DFT results

Q: What does r2SCAN+rVV10 give for tetrakis(dimethylamido)zirconium adsorbed on a full inhibitor layer of acetylacetone (enol) (bound by Hacac → C5H7O2* + ½ H2; 2.7 per nm²) on clean copper (111) surface (1.48 nm² cell)?
A: The shortest distance from the molecule's Zr to an inhibitor's H is 3.17 Å, the z(Zr, precursor) − z(top heavy atom, undisturbed layer) is 4.1 Å and the Q_Bader(adsorbate) is 0.00 e.